DFT results

| compound | symmetry | method | result |
|---|---|---|---|
| Na3Ce2HfS6 | C2/m | r²SCAN | average Bader charge of Na 0.87 e; average Bader charge of Ce 1.79 e; average Bader charge of Hf 2.16 e; average Bader charge of S -1.39 e |
| Cr2Ni9As | #2 | r²SCAN | average Bader charge of Cr 0.78 e; average Bader charge of Ni -0.14 e; average Bader charge of As -0.34 e |
| BaAu12 | #139 | r²SCAN | average Bader charge of Ba 1.42 e; average Bader charge of Au -0.12 e |
| CePH | #194 | r²SCAN | average Bader charge of Ce 1.73 e; average Bader charge of P -1.23 e; average Bader charge of H -0.50 e |
| Sc5HfAu6 | Immm | r²SCAN | average Bader charge of Sc 1.65 e; average Bader charge of Hf 1.80 e; average Bader charge of Au -1.68 e |
| Ce3B2N4 | Immm | r²SCAN | average Bader charge of Ce 1.81 e; average Bader charge of B 1.20 e; average Bader charge of N -1.95 e |
| K2PaF6 | #189 | r²SCAN | average Bader charge of K 0.90 e; average Bader charge of Pa 2.95 e; average Bader charge of F -0.79 e |
| LaPd2Al2 | #139 | r²SCAN | average Bader charge of La 1.57 e; average Bader charge of Pd -1.80 e; average Bader charge of Al 1.02 e |
| Ti2Pt3Cu3 | R32 | r²SCAN | average Bader charge of Ti 1.58 e; average Bader charge of Pt -1.06 e; average Bader charge of Cu 0.01 e |
| Sc2GaN | #166 | r²SCAN | average Bader charge of Sc 1.63 e; average Bader charge of Ga -1.28 e; average Bader charge of N -1.97 e |
| MgScS2 | #166 | r²SCAN | average Bader charge of Mg 1.71 e; average Bader charge of Sc 1.63 e; average Bader charge of S -1.67 e |
| NaYbNiWO6 | P21 | r²SCAN+U | average Bader charge of Na 0.89 e; average Bader charge of Yb 2.19 e; average Bader charge of Ni 1.38 e; average Bader charge of W 3.16 e; average Bader charge of O -1.27 e |
| Mg2Co2Sn | #127 | r²SCAN | average Bader charge of Mg 1.55 e; average Bader charge of Co -1.18 e; average Bader charge of Sn -0.75 e |
| La3Au4Ge2 | #12 | r²SCAN | average Bader charge of La 1.68 e; average Bader charge of Au -0.96 e; average Bader charge of Ge -0.60 e |
| RbAg2BiBr6 | R3 | r²SCAN+rVV10 | average Bader charge of Rb 0.86 e; average Bader charge of Ag 0.53 e; average Bader charge of Bi 1.52 e; average Bader charge of Br -0.57 e |
| NdCu4Ag | #216 | r²SCAN | average Bader charge of Nd 1.46 e; average Bader charge of Cu -0.27 e; average Bader charge of Ag -0.38 e |
| Rb2Y2US6 | #12 | r²SCAN+rVV10 | average Bader charge of Rb 0.82 e; average Bader charge of Y 2.03 e; average Bader charge of U 2.14 e; average Bader charge of S -1.31 e |
| BaAgAu2Sn | #119 | r²SCAN | average Bader charge of Ba 1.37 e; average Bader charge of Ag -0.06 e; average Bader charge of Au -0.82 e; average Bader charge of Sn 0.32 e |
| Ca6Sn2P | P-62m | r²SCAN | average Bader charge of Ca 1.28 e; average Bader charge of Sn -2.65 e; average Bader charge of P -2.35 e |
| Nd4Os6O19 | #197 | r²SCAN | average Bader charge of Nd 2.30 e; average Bader charge of Os 2.06 e; average Bader charge of O -1.13 e |
| La4GaSbN | #63 | r²SCAN+rVV10 | average Bader charge of La 1.37 e; average Bader charge of Ga -1.84 e; average Bader charge of Sb -1.83 e; average Bader charge of N -1.81 e |
| NbRhTe4 | #31 | r²SCAN+rVV10 | average Bader charge of Rh -0.29 e; average Bader charge of Nb 1.30 e; average Bader charge of Te -0.25 e |
| LaAu5 | #216 | r²SCAN | average Bader charge of La 1.73 e; average Bader charge of Au -0.35 e |
| TiAu4Zn5 | P4/mmm | r²SCAN | average Bader charge of Ti 1.08 e; average Bader charge of Au -0.62 e; average Bader charge of Zn 0.28 e |
| VW2 | #69 | r²SCAN | average Bader charge of V 0.66 e; average Bader charge of W -0.33 e |
| YScInGa | #99 | r²SCAN | average Bader charge of Y 1.38 e; average Bader charge of Sc 1.37 e; average Bader charge of In -1.27 e; average Bader charge of Ga -1.47 e |
| LaRhAl6 | P4/mmm | r²SCAN | average Bader charge of La 1.33 e; average Bader charge of Rh -3.90 e; average Bader charge of Al 0.52 e |
| MoPd4 | #87 | r²SCAN | average Bader charge of Mo 1.07 e; average Bader charge of Pd -0.27 e |
| LaYNiCu | F-43m | r²SCAN | average Bader charge of La 1.16 e; average Bader charge of Y 1.50 e; average Bader charge of Ni -1.45 e; average Bader charge of Cu -1.21 e |
| MgVZn6 | #123 | r²SCAN | average Bader charge of Mg 1.58 e; average Bader charge of V 0.83 e; average Bader charge of Zn -0.40 e |
| GdZnSn2 | #129 | r²SCAN | average Bader charge of Gd 1.40 e; average Bader charge of Zn -0.18 e; average Bader charge of Sn -0.61 e |
| LaIrCuAl5 | Imm2 | r²SCAN | average Bader charge of La 1.49 e; average Bader charge of Ir -4.69 e; average Bader charge of Cu -2.80 e; average Bader charge of Al 1.20 e |